DFT results

Cs$_2$SrCd$_2$Te$_4$ in C2/m, temperature: 300 K by r²SCAN+rVV10 => phonon frequency at which cumulative κ$_{lat}$ reaches 50% of the total 28 cm-1, phonon frequency at which cumulative κ$_{lat}$ reaches 90% of the total 56 cm-1
FeTiF$_6$ in P$\bar{1}$, temperature: 300 K by r²SCAN+U => phonon frequency at which cumulative κ$_{lat}$ reaches 50% of the total 65 cm-1, phonon frequency at which cumulative κ$_{lat}$ reaches 90% of the total 456 cm-1
Sr$_2$Cr$_3$O$_8$ in P$\bar{1}$, temperature: 300 K by r²SCAN+U => phonon frequency at which cumulative κ$_{lat}$ reaches 50% of the total 60 cm-1, phonon frequency at which cumulative κ$_{lat}$ reaches 90% of the total 182 cm-1
SrZrSi$_2$O$_7$ in C2, temperature: 300 K by r2SCAN => phonon frequency at which cumulative κ$_{lat}$ reaches 50% of the total 92 cm-1, phonon frequency at which cumulative κ$_{lat}$ reaches 90% of the total 337 cm-1
half-Heusler titanium nickel stannide, temperature: 600 K by r2SCAN => phonon frequency at which cumulative κ$_{lat}$ reaches 50% of the total 77 cm-1, phonon frequency at which cumulative κ$_{lat}$ reaches 90% of the total 129 cm-1
TiSnO$_4$ in I$\bar{4}$m2, temperature: 300 K by r2SCAN => phonon frequency at which cumulative κ$_{lat}$ reaches 50% of the total 88 cm-1, phonon frequency at which cumulative κ$_{lat}$ reaches 90% of the total 252 cm-1
Be$_3$Mn$_4$Si$_3$O$_{12}$Se in P$\bar{4}$3n, temperature: 600 K by r²SCAN+U => phonon frequency at which cumulative κ$_{lat}$ reaches 50% of the total 51 cm-1, phonon frequency at which cumulative κ$_{lat}$ reaches 90% of the total 152 cm-1
TaTe4 in P4/ncc, at 300 K by r²SCAN+rVV10 => phonon frequency at which cumulative κ$_{lat}$ reaches 50% of the total 27 cm-1, phonon frequency at which cumulative κ$_{lat}$ reaches 90% of the total 57 cm-1